{"formula": "rhombohedral Ba3Sc4O9", "sg": "No. 148", "xc": "DFT-PBEsol", "lattice constant a [Å]": 5.757, "lattice constant c [Å]": 23.70, "density [g/cm³]": 5.390, "mean distance to the nearest neighbour [Å]": 2.184, "shortest distance from Sc to its first shell of neighbours [Å]": 2.055, "longest distance from Sc to its first shell of neighbours [Å]": 2.232}